Measurements on Cr (phase not stated) find a mean surface energy of 2.3 J/m² (at melting point). At the r²SCAN level, A15 chromium metal(111) surface (6.8 Å slab) shows a surface energy of 3.9 J/m².
At the SG4 level, Mo<sub>8</sub>WTa<sub>2</sub>(001) surface (space group C2/m) (20.5 Å slab) (remark: doubtful: it includes the strain energy of another functional's geometry) shows a surface energy of 3.7 J/m².
At the PET-OMAD-S (machine-learned potential) level, Mo<sub>5</sub>W<sub>6</sub>Nb(001) surface (space group Immm) (20.1 Å slab) shows a surface energy of 3.3 J/m².
At the HISS level, Sn<sub>2</sub>Ag<sub>4</sub>Ba<sub>3</sub>(010) surface (space group C2/m) (4.8 Å slab) (remark: doubtful: it includes the strain energy of another functional's geometry) shows a surface energy of 0.6 J/m².
According to MEAM (force field), the (100) surface of Cr8Co (space group I4/mmm) (8.4 Å film) has a surface energy of 2.1 J/m².
According to r2SCAN+D3(BJ), the (101) surface of Rb2TiCl4Br2 (space group I4/mmm) (11.7 Å film) has a surface energy of 0.2 J/m².
According to HSE, AlZn<sub>3</sub>Ca<sub>2</sub>(10-10) surface (space group P6<sub>3</sub>/mmc) (4.8 Å slab) (remark: doubtful: it includes the strain energy of another functional's geometry) has a surface energy of 0.8 J/m².
According to r²SCAN, AgPdMgSr(11-20) surface (space group R3m) (9.2 Å slab) has a surface energy of 0.8 J/m².